First-principles data

r²SCAN+rVV10 gives PdAuAl2 (space group P4/mmm) (remark: doubtful: it includes the strain energy of another functional's geometry) a relative energy vs. the P-3m1 polymorph of -111.9 meV/atom.
LDA predicts that PSi (space group No. 186) has an electronic density of states near the Fermi level (within about 0.2 eV) of 0.282 states/eV per atom and a Fermi velocity averaged over the Fermi surface of 7.839 10⁵ m/s.
PBEsol predicts that Al3As7In2Tl2 (space group No. 160) has an E_form of -0.16 eV/atom.
PET-OMat-S (machine-learned potential) gives Eu3MgPt4 (space group No. 123) a lowest zone-centre optic mode frequency (negative when imaginary) of 36.47 cm^-1.
PET-OMat-S (machine-learned potential) predicts that AgSi2Zr (space group No. 129) has a c44 of 73.73 GPa, a polycrystalline Poisson's ratio ν (Hill average) of 0.263, a speed of sound (longitudinal, polycrystalline) of 5.739 km/s, a shear sound speed (polycrystalline) of 3.253 km/s and a Debye temperature from elastic constants of 418.0 K.
LDA predicts that SSe2Sn4Te (space group No. 99) has a volume per atom of 27.1 Å^3/atom.
rMS-RPBEl predicts that BaMgO6TaY (space group No. 216) has a directionally averaged hole effective mass (harmonic mean) of 1.218 m_0.
PET-OMat-S (machine-learned potential) gives Ti4CoCu8Al3 (space group P4/mmm) a compression modulus of 127 GPa.
BEEF-vdW predicts that Ba2Ni3O8 (space group C2/m) (remark: doubtful: it includes the strain energy of another functional's geometry) has an E_form of -1.36 eV/atom.
SevenNet-l3i5 (machine-learned potential) gives Co3Fe (space group No. 139) a modulus of rigidity (Hill average) of 72.07 GPa, a Young's modulus (Voigt–Reuss–Hill average) of 188.0 GPa, a c11 of 182.6 GPa, a c12 of 141.1 GPa, a c13 of 145.5 GPa and a c33 of 221.5 GPa.
r²SCAN predicts that CGe6Si3 (space group No. 160) (-1.2% isotropic strain within the (0001) plane) has a unit-cell parameter a of 3.781 angstrom, a c lattice constant of 47.09 angstrom, a mass density of 4.548 g cm⁻³, an average nearest-neighbour interatomic distance of 2.268 angstrom, a minimum first-shell distance around C of 1.989 angstrom and a longest C–neighbour distance in the first coordination sphere of 1.989 angstrom.
mBJ predicts that CMgN2 (space group No. 166) (-1% isotropic strain within the (11-20) plane) (remark: doubtful) has an electron band mass of 1.01 m_0.